| formula | case | functional | remark | shortest interfacial W-Al bond, adsorbate W to substrate Al [Å] | shortest interfacial F-Al bond, adsorbate F to substrate Al [Å] | largest Δr(W–F) upon adsorption [Å] |
|---|---|---|---|---|---|---|
| adsorbed WF6 on bare Al(111) | molecular adsorption, coverage 0.91 nm⁻² | r2SCAN+rVV10 | partly dissociated, with a bond stretched by over 18%; at best metastable, as a reacted form is lower in r2SCAN+rVV10 | 2.75 | 1.78 | 0.495 |